Within HSE06 (partly with r²SCAN force constants) + T-matrix and Boltzmann transport, Li replacing Si (Li_{Si}) in 4H-SiC in P63mc, #186 (4H polytype, quasi-cubic (k) Si site, neutral, 3 unpaired electrons, 1e20 defects/cm³) (remark: the same calculation in r2SCAN missed its lab check; leaves out scattering by the defect's spin or reorientation; the change in the bonds probably reaches beyond the atoms calculated; from a small supercell, whose images affect the defect strongly) is found to have a lattice thermal conductivity perpendicular to the c axis at 300 K of 201 W/(m K) and a c-axis lattice thermal conductivity κL at 300 K of 175 W/(m K).
the reaction Cu(hfac)2* → Cu(hfac)* + hfac* on Al-terminated θ-CuAl2(001) precovered with 2.7 CH3 per nm² (1.83 nm² cell, hfac: hexafluoroacetylacetonate) was studied in harmonic transition-state theory on optB88-vdW//rev-vdW-DF2 (remark: the same calculation in rev-vdW-DF2 missed its lab check on clean surfaces' barriers; the surface itself rearranges; it may split as it lands; the saddle has no imaginary mode on a rigid slab; may be too fast, as any rise to the separated fragments isn't counted), where its lg(k_fwd/s⁻¹) at 200 °C equals 11.6, its lg(k_fwd/s⁻¹) at 300 °C equals 11.7 and its lg(k_fwd/s⁻¹) at 400 °C equals 11.8.